Computed values

crystal & theory & remark & reaction energy for separately adsorbed reactants and products [eV] \\
\hline
the reaction CHNH2* → CNH2* + H* on Al/Sc-terminated Al3Sc(111) & rev-vdW-DF2 & not checked against measurements & 0.47 \\